1. wet-etch step in which H<sub>3</sub>PO<sub>4</sub>(aq) cleaves the Ga-O bond of Ga(OH)<sub>2</sub>(H<sub>2</sub>O)-OZn(OH)(H<sub>2</sub>O)<sub>2</sub> (a cluster standing in for IGZO, ITO or another oxide of In, Ga, Zn or Sn), with 3 extra explicit water molecules and 1 M etchant, route where the new group first attaches to the metal: ωB97M-V/C-PCM//B3LYP-D4 (remark: this method missed its lab check; the change with temperature is unreliable; the metal has fewer neighbors than in many solids, so may react far more easily than its film; the metal may hold too few waters; ωB97M-V's barriers on metals are below measured ones; forms with a further bridge, which can be much lower, were left out) log10 of the per-bond transition state theory rate in s⁻¹ at 80 °C in 1 M etchant 7.2, log10 of the per-bond transition state theory rate in s⁻¹ at 160 °C in 1 M etchant 8.1
2. dissociation of adsorbed H<sub>2</sub>O into adsorbed OH and H on CO-precovered Rh(111) (9.9 CO per nm²), surface cell area 1.01 nm²: harmonic transition-state theory on r2SCAN+rVV10//rev-vdW-DF2 (remark: the same calculation in rev-vdW-DF2 missed its lab check on clean surfaces' barriers; the slab's lower magnetic state isn't used) lg(k<sub>fwd</sub>/s⁻¹) at 200 °C -1.7, lg(k<sub>fwd</sub>/s⁻¹) at 300 °C 0.9, lg(k<sub>fwd</sub>/s⁻¹) at 400 °C 2.7, common logarithm of the rate constant of the back reaction in s⁻¹ per site, at 300 °C and unit coverages 5.3, log10 of the reactive sticking coefficient at 300 °C, neglecting site blocking by the layer -6.9